rhombohedral Sc6TeO12 (10-11) in R-3, #148, 11.8 Å film / TM (remark: doubtful: it includes the strain energy of another functional's geometry) / E_surf: 1.66 J m⁻²
tetragonal MnTl2Br2Cl4 in I4/mmm, #139 / LDA / volume: 23.7 Å³ per atom
monoclinic Ta3Ti3Si4 in C2, #5, neutral titanium vacancy (site 2 of 2), 30-atom cell / r²SCAN / average nearest-neighbor outward relaxation at the defect site: -0.112 Å / maximum host-atom displacement Δr_max: 0.206 Å
orthorhombic Pt2Sc3Mg in Pmc21, #26, neutral platinum vacancy (next to 4 Mg and 5 Sc), 24-atom cell, from the pure elements / PBEsol / ΔE_f: 3.09 eV
TaPt2SSe5 in Cm, neutral Se vacancy (site 1 of 5), 36-atom cell / HISS (remark: doubtful: the average over energy may be far from the value at the Fermi level itself, and can even change the other way) / electronic density of states near the Fermi level (within about 0.4 eV): 0.139 states/eV per atom
trigonal ordered HfS1.5Se0.5 in P3m1, #156, chlorine atom occupying a sulfur lattice site (site 1 of 3), 1 in 12 / r2SCAN+D3(BJ) / ΔE_sub: 0.14 eV
tetragonal AlFrGe in P4/nmm, #129, silicon atom occupying a germanium lattice site, 1 in 8 / r2SCAN-L (remark: doubtful) / electronic density of states near the Fermi level (within about 0.4 eV): 0.160 states/eV per atom
Pd8In, (110) film, about 12 Å thick ({100} on the underlying cubic axes) / SCAN+rVV10 / work function: 5.09 eV
monoclinic FeRb3O3 in C2/m, #12, cadmium atom occupying an iron lattice site, 1 in 4 / r²SCAN / calculated energy gap between occupied and unoccupied states: 0.365 eV
Cu3Au-type SnPt3, molybdenum atom occupying a tin lattice site, 1 in 8 / HSE06 / electronic density of states near the Fermi level (within about 0.4 eV): 0.271 states/eV per atom / spin polarization near the Fermi level: 9.93 % / net spin magnetic moment per cell: 2.109 μ_B / largest on-site spin moment: 1.553 μ_B
NbTi5Si6 in Immm, neutral N interstitial, 24-atom cell / HSE06 / electronic density of states near the Fermi level (within about 0.4 eV): 0.373 states/eV per atom
triclinic Zn2HgCd3Te6 in P1, #1 / LDA / calculated maximum bandgap in the neighbourhood of the Fermi energy: 0.355 eV / calculated energy gap between occupied and unoccupied states: 0.355 eV
orthorhombic PuI3 in Cmcm, #63 / HSE06+D3(BJ) (remark: doubtful) / calculated VBM–CBM gap: 1.90 eV
orthorhombic Pd4Pt3Hf (010) in Immm, #71, 6.0 Å film / HSE06 (remark: doubtful: it includes the strain energy of another functional's geometry) / E_surf: 1.94 J m⁻²
tetragonal Ta5Te4 in I4/m, #87 / PBEsol / electronic density of states near the Fermi level (within about 0.4 eV): 0.585 states/eV per atom / shear modulus (VRH average): 41.65 GPa / E_Hill: 109.9 GPa / elastic modulus C11: 145.1 GPa / elastic modulus C12: 98.36 GPa / elastic modulus C13: 81.07 GPa
Ba3MgGe2 in Ibam, (010) surface, 15.3 Å film / PBEsol (remark: doubtful: the gap is so narrow that the bands may be crossed or inverted) / calculated lowest direct band-gap energy E_dir: 0.120 eV